Computed values

With HSE06 on r2SCAN geometries, we obtain for an O atom (bonded to 3 In and 1 Ga; 3.48 Å from the defect) at an O vacancy holding one H (charge -1; as H on metal; the missing O was bonded to 1 In, 2 Ga and 1 Zn; nearest metals Zn at 2.1 Å, In at 2.2 Å, Ga at 2.2 Å, Ga at 2.8 Å and Zn at 3.1 Å) in amorphous In-Ga-Zn oxide (In:Ga:Zn = 1:4:1) (remark: such values missed their lab check; a learned potential made the glass; it may ionize in a larger cell; metals trap two of the electrons, and in HSE06 such forms are almost never as stable as charge +1) a ¹⁷O QCC (C_Q) of 3.15 MHz.
Calculations on the aqueous reaction of OH⁻ and N(CH₃)₄⁺ with Si(NH₂)(OH)₂-NHSiH₃ (a model cluster for Si3N4) that breaks the Si–N bond (microsolvated by 3 additional H2O, c(preassociated etchant) = 1 mol/L, competing associative path, not the lowest path found) with PBE0-D3(BJ)/SMD//B3LYP-D4 (remark: this method missed its lab check; ωB97M-V's Si-N barriers are far below those from measured etch rates) yield a Δ‡G at 25 °C (greatest increase from the reactants or any preceding local minimum) of 59.3 kJ/mol.